{"formula": "bare TiN(100) against amorphous SiO₂ terminated by 4.1 OH per nm²", "case": "initial uptake of Mo(C6H6)2 after the inhibitor acetylacetone (enol) (100 Pa; a layer with a one-molecule gap in each cell wherever it stays), gas-phase precursor at a pressure of 10 Pa", "xc": "transition-state theory on r²SCAN+rVV10 (no better than guessing on published processes)", "remark": "this method missed its lab check on sticking probabilities; first steps on ideal surfaces, not a film's selectivity; one patch of a glass that a learned potential made; the limits are for a further step that takes 1 s or no time; the slab has a lower form; this approach missed its lab check on selectivity; uptake on SiO2 may be too low; uptake on TiN(100) is rough", "lower bound on log₁₀(r_TiN(100)/r_SiO₂) at 150 °C": -14.0, "lower bound on log₁₀(r_TiN(100)/r_SiO₂) at 250 °C": -11.2, "lower bound on log₁₀(r_TiN(100)/r_SiO₂) at 350 °C": -9.3, "upper limit of the common logarithm of the ratio of the uptake rate on the (100) surface of TiN to that on SiO₂ at 150 °C": -11.0, "upper limit of the common logarithm of the ratio of the uptake rate on the (100) surface of TiN to that on SiO₂ at 250 °C": -6.2, "upper limit of the common logarithm of the ratio of the uptake rate on the (100) surface of TiN to that on SiO₂ at 350 °C": -2.9}